Calculations on Ti2CoCu [P4/mmm] with r2SCAN+rVV10 (remark: doubtful) yield an average volume per atom of 14 A^3/atom.
With GAM, we obtain for Sc2SbSe [R-3m] an average volume per atom of 23 A^3/atom.
Calculations on the gallium antimonide GaSb [F-43m] (at the lattice parameters of InSb) with PET-OMat-S (machine-learned potential) yield a bulk modulus B of 16 GPa. Experimentally, unstrained GaSb (zincblende, F-43m) has a bulk modulus of 57 GPa.
With PBEsol, we obtain for Ag₂CdBr₂I₂ [P1] a low-frequency dielectric constant of 7.
With PBEsol, we obtain for BaScP₂O₈ [P-3m1] an average volume per atom of 15 A^3/atom.
With HSE06, we obtain for AgGa2S3Cl [Cm] a theoretical electronic band gap of 2.6 eV.
With HSE06, we obtain for NaAl₂S₃I [Cm] a conduction-band effective mass of 0.36 m0.
Calculations on Ti₄Mo₃ intermetallic [Cm] (+1% isotropic strain within the (010) plane) with r2SCAN yield a maximum first-shell bond length around molybdenum of 3.399 Å and an out-of-plane strain ε_⊥ for the (010) orientation of -0.729 %.
With PET-OMat-S (machine-learned potential), we obtain for W₃Ta₂TiAl₂ intermetallic [Pm] (remark: without LO-TO splitting) a maximum zone-center phonon frequency (no LO-TO splitting) of 341 cm-1.
Calculations on Ta₃NbW₂Pt₂ intermetallic [Pmm2] with HSE12s yield a density of states within about 0.2 eV of the Fermi energy of 0.545 states/eV per atom.
Calculations on VPt₃ intermetallic [I4/mmm] (at the lattice parameters of VAg₃) with HSE06 yield a theoretical electronic band gap of 0.0 eV.
Calculations on LuTaS4 [P2/m] (on the lattice of ScTaS4) with HSE06+D3(BJ) yield a theoretical electronic band gap of 0.4 eV.
Calculations on CO [Fm-3m] with rev-vdW-DF2 yield a formation enthalpy of 2.1 eV atom⁻¹.
With HSE06, we obtain for MnFe6Ge [P-6m2] (remark: doubtful: the cells may differ in a second way, such as a distortion that only some of them made, so their differences needn't come from the stated change) a density of states within about 0.2 eV of the Fermi energy of 0.333 states/eV per atom.
With vdW-DF-cx, we obtain for Ge3S2Te4 [P3m1] a density of states within about 0.2 eV of the Fermi energy of 0.649 states/eV per atom.
With PBEsol, we obtain for CuC₄N₆ [P4₂/mnm] (at the lattice parameters of MnC₄N₆) a theoretical electronic band gap of 0.8 eV.
With HSE12s, we obtain for the zirconium hafnium nitride ZrHf₂N [P4/nmm] a theoretical electronic band gap of 0.0 eV.
Calculations on MgSc₂Fe intermetallic [P4/mmm] (+2% isotropic strain within the (001) plane) with LDA (remark: doubtful) yield an average electron speed at the Fermi level of 3.202 10⁵ m/s and an energy relative to the unstrained structure of 5.265 meV atom⁻¹.
Calculations on MoO₃-II [P2₁/m] with rev-vdW-DF2 (remark: doubtful) yield a hole effective mass m_h* harmonically averaged over directions of 1.744 m0.
With PBEsol, we obtain for Ba4P2S [Fd-3m] (remark: without LO-TO splitting) a maximum zone-center phonon frequency (no LO-TO splitting) of 238 cm-1.
Calculations on Pb₃Be₃S₂Se₄ [Cm] (+1.5% strain along [010], no Poisson relaxation) with r2SCAN yield a hole effective mass m_h* harmonically averaged over directions of 0.640 m0, a median energy of optical excitations of 4.841 eV, an energy relative to the unstrained structure of 1.208 meV atom⁻¹ and a stress along the uniaxial loading direction (positive for tension) of 1.073 GPa.
With PBEsol, we obtain for PtIr2Ge4 [R-3m] a density of states within about 0.2 eV of the Fermi energy of 0.355 states/eV per atom.
With LAK, we obtain for Sc4GeTe3 [Pm-3m] (remark: doubtful) a density of states within about 0.2 eV of the Fermi energy of 0.484 states/eV per atom.
Calculations on delafossite ScCuO₂ [R-3m] (biaxially strained by +4.5% in the (0001) plane, cell otherwise fixed) with TPSS (remark: doubtful) yield a hole effective mass m_h* harmonically averaged over directions of 1.110 m0.